Task: estimate the DFT-PBEsol result for Mg2Y6N in Fm-3m.
Answer: lowest Γ-point phonon frequency excluding acoustic modes (imaginary reported as negative) -28.34 cm-1

Task: estimate the PET-OMAD-S (machine-learned potential) result for trigonal Ga5AlSb3As3 in No. 156.
Answer: lowest Γ-point phonon frequency excluding acoustic modes (imaginary reported as negative) 30.43 cm-1

Task: estimate the EAM (force field) result for orthorhombic MoAu2 in No. 71.
Answer: lowest Γ-point phonon frequency excluding acoustic modes (imaginary reported as negative) 59.91 cm-1

Task: estimate the PET-OMat-S (machine-learned potential) result for MgHg4SeTe4 in Imm2.
Answer: lowest Γ-point phonon frequency excluding acoustic modes (imaginary reported as negative) 22.06 cm-1

Task: estimate the SevenNet-l3i5 (machine-learned potential) result for orthorhombic MnZn3Te2Se2 in No. 35 (remark: not the ground state).
Answer: lowest Γ-point phonon frequency excluding acoustic modes (imaginary reported as negative) 48.48 cm-1

Q: What does rVV10 give for triclinic C18H12N2O2 in No. 2?
A: The lowest Γ-point phonon frequency excluding acoustic modes (imaginary reported as negative) is 39.94 cm-1.

Q: What does SOGGA give for cubic MgFeIr2 in No. 225?
A: The lowest Γ-point phonon frequency excluding acoustic modes (imaginary reported as negative) is 149.4 cm-1.

Task: estimate the DFT (LDA) result for tetragonal MnCoHfSi2 in No. 119.
Answer: lowest Γ-point phonon frequency excluding acoustic modes (imaginary reported as negative) 120.8 cm-1

Q: What does DFT-PBEsol give for Zr6CuBi2 in P-62m?
A: The lowest Γ-point phonon frequency excluding acoustic modes (imaginary reported as negative) is 76.68 cm-1.

Q: What does DFT (r2SCAN) give for orthorhombic La2BiAsO4Te2 in No. 38?
A: The lowest Γ-point phonon frequency excluding acoustic modes (imaginary reported as negative) is -102.7 cm-1.

Task: estimate the PET-OMat-S (machine-learned potential) result for rhombohedral CsNa2P in No. 166.
Answer: lowest Γ-point phonon frequency excluding acoustic modes (imaginary reported as negative) 31.81 cm-1

Q: What does MACE-MPA-0 (machine-learned potential) give for cubic Nb4Mn4Ni4Tl3Ga in No. 215 (remark: not the ground state)?
A: The lowest Γ-point phonon frequency excluding acoustic modes (imaginary reported as negative) is -28.47 cm-1.

Q: What does PET-OMAD-S+D3(BJ) (machine-learned potential) give for rhombohedral Y5Sc3Bi6As2 in No. 166?
A: The lowest Γ-point phonon frequency excluding acoustic modes (imaginary reported as negative) is 51.04 cm-1.

Task: estimate the hybrid DFT (HSE06) result for orthorhombic TaWIrPt5 in No. 38.
Answer: lowest Γ-point phonon frequency excluding acoustic modes (imaginary reported as negative) 73.91 cm-1

Task: estimate the rev-vdW-DF2 result for SbSeI in P63mc.
Answer: lowest Γ-point phonon frequency excluding acoustic modes (imaginary reported as negative) 19.95 cm-1

Task: estimate the PET-OMat-S (machine-learned potential) result for trigonal Zr2PdNi3Al2 in No. 156.
Answer: lowest Γ-point phonon frequency excluding acoustic modes (imaginary reported as negative) 103.2 cm-1

Task: estimate the DFT (r2SCAN) result for tetragonal RhCuAl2 in No. 123.
Answer: lowest Γ-point phonon frequency excluding acoustic modes (imaginary reported as negative) 141.3 cm-1

Q: What does MACE-MPA-0 (machine-learned potential) give for orthorhombic YTaN2O in No. 26?
A: The lowest Γ-point phonon frequency excluding acoustic modes (imaginary reported as negative) is 85.06 cm-1.

Task: estimate the PET-OMat-S (machine-learned potential) result for cubic NbMn3Te4 in No. 215.
Answer: lowest Γ-point phonon frequency excluding acoustic modes (imaginary reported as negative) 25.64 cm-1

Task: estimate the DFT-PBEsol result for cubic CoAgAl2 in No. 225.
Answer: lowest Γ-point phonon frequency excluding acoustic modes (imaginary reported as negative) 130.0 cm-1

Q: What does DFT (LDA) give for Sr3Cd2P4 in C2/m?
A: The lowest Γ-point phonon frequency excluding acoustic modes (imaginary reported as negative) is 83.42 cm-1.

Q: What does DFT-PBEsol give for rhombohedral HgZn4S2Se3 in No. 160?
A: The lowest Γ-point phonon frequency excluding acoustic modes (imaginary reported as negative) is 25.25 cm-1.

Q: What does SevenNet-0 (machine-learned potential) give for hexagonal SrIr3In2 in No. 191?
A: The lowest Γ-point phonon frequency excluding acoustic modes (imaginary reported as negative) is -126.2 cm-1.

Q: What does DFT-PBEsol give for monoclinic Nb2VSiGe5 in No. 5?
A: The lowest Γ-point phonon frequency excluding acoustic modes (imaginary reported as negative) is 106.0 cm-1.